DFT results

We ran MACE-MPA-0 (machine-learned potential) on a (0001)-oriented surface of D019 Co₃W (6.1 Å slab) and found that its surface energy per unit area is 2.63 J/m2.

We ran DFT (PBEsol) on a (112̄0)-oriented surface of hexagonal BCMg (P6̄m2) (5.7 Å slab) and found that its surface energy per unit area is 1.78 J/m2.

We ran revTPSS on a (100)-oriented surface of orthorhombic BaOSZn (Cmcm) (7.8 Å slab) (remark: doubtful: it includes the strain energy of another functional's geometry) and found that its surface energy per unit area is 0.75 J/m2.

When a (001)-oriented surface of baddeleyite-type O₂Ti (7.5 Å slab) is calculated with WC (remark: doubtful: it includes the strain energy of another functional's geometry), the surface energy per unit area is 0.95 J/m2. Measurements on O2Ti (rutile, P42/mnm) find a mean surface energy of 2.2 J/m² (anhydrous surface).

When a (001)-oriented surface of galena (PbS) (14.8 Å slab) is calculated with DFT (PBEsol), the surface energy per unit area is 0.26 J/m2.

We ran MACE-MPA-0 (machine-learned potential) on the (100) surface of epsilon-Ag3Sn (Pmmn) (9.8 Å film) and found that its surface energy per unit area is 0.58 J/m2.

We ran vdW-DF-C09 on the (100) surface of VWN2 (Imm2) (9.8 Å film) (remark: doubtful: it includes the strain energy of another functional's geometry) and found that its surface energy per unit area is 3.31 J/m2.

When a (001)-oriented surface of monoclinic HfO₄Ti (P2/c) (5.1 Å slab) is calculated with MACE-MPA-0 (machine-learned potential), the surface energy per unit area is 1.05 J/m2.

We ran MACE-MPA-0 (machine-learned potential) on a (110)-oriented surface of cubic CsH₆KMn (F4̄3m) (12.0 Å slab) and found that its surface energy per unit area is 0.25 J/m2.

We ran DFT-LDA on the (001) surface of Nb3N5 (Cmcm) (10.3 Å film) (remark: doubtful: it includes the strain energy of another functional's geometry) and found that its surface energy per unit area is 1.88 J/m2.

We ran PET-OMat-S (machine-learned potential) on a (100)-oriented surface of monoclinic Al₄MoTi (P2/m) (6.1 Å slab) and found that its surface energy per unit area is 1.54 J/m2.

When a (100)-oriented surface of orthorhombic Al₂As₂GaP (Imm2) (5.9 Å slab) is calculated with DFT (PBE) (remark: doubtful: it includes the strain energy of another functional's geometry), the surface energy per unit area is 0.75 J/m2.